First-principles data

formula	system	method	remark	passivation energy relative to molecular O$_{2}$ and H$_{2}$, E$_{F}$ at Si$_{0.75}$Ge$_{0.25}$ mid-gap, negative when exothermic [eV]	ΔE$_{pass}$ for H$_{2}$O → 1/2 H$_{2}$ passivation (exothermic < 0), E$_{F}$ at midgap of Si$_{0.75}$Ge$_{0.25}$ [eV]
SiO$_{2}$ layer on Si$_{0.75}$Ge$_{0.25}$(001) strained to match silicon in-plane	Si dangling bond (backed by two Si and one Ge, a centre of the Pb family) with added OH near the interface, 0.9 Å into the Si0.75Ge0.25 from interface 1	HISS	one site in one model; the site was built around H, so may be tight; a lower structure may be missing; includes a wider rearrangement of the stack; not checked against measurements	-4.82	-2.06